According to HSE06 + spin-orbit coupling, n-type carriers in Au2P3 [C2/m, no. 12] has a Seebeck coefficient at 600 K (doping 1e+18 per cm³) of -19 μV/K, a Seebeck coefficient at 600 K (doping 1e+19 per cm³) of -42 μV/K and a Seebeck coefficient at 600 K (doping 1e+20 per cm³) of -52 μV/K.

At the r2SCAN + spin-orbit coupling level, n-type carriers in BaSr2Sc2O6 [I4/mmm, no. 139] shows a Seebeck coefficient at 600 K (doping 1e+18 per cm³) of -603 μV/K, a Seebeck coefficient at 600 K (doping 1e+19 per cm³) of -405 μV/K, a Seebeck coefficient at 600 K (doping 1e+20 per cm³) of -207 μV/K and a Seebeck coefficient at 600 K (doping 1e+21 per cm³) of -42 μV/K.

At the r2SCAN + spin-orbit coupling level, holes in antiperovskite Sr3SbN [Pm-3m] (remark: The undoped crystal's own electrons and holes change the coefficient by 10 μV/K or more up to 10¹⁸ per cm³ at 600 K and up to 10¹⁹ at 900 K, and the second set's often at heavier doping and lower temperature too. Those values, of which some even have their sign reversed, hang on the gap, and on giving electrons and holes the same relaxation time. r2SCAN usually makes a gap too narrow. HSE06 gives these bands a gap of 0.86 eV) shows a Seebeck coefficient at 600 K (doping 1e+18 per cm³) of 436 μV/K, a Seebeck coefficient at 600 K (doping 1e+19 per cm³) of 345 μV/K, a Seebeck coefficient at 600 K (doping 1e+20 per cm³) of 179 μV/K and a Seebeck coefficient at 600 K (doping 1e+21 per cm³) of 76 μV/K.

According to r2SCAN + spin-orbit coupling, n-type carriers in BaZrWO6 [P-31c, no. 163] has a Seebeck coefficient at 600 K (doping 1e+18 per cm³) of -777 μV/K, a Seebeck coefficient at 600 K (doping 1e+19 per cm³) of -578 μV/K, a Seebeck coefficient at 600 K (doping 1e+20 per cm³) of -380 μV/K and a Seebeck coefficient at 600 K (doping 1e+21 per cm³) of -181 μV/K.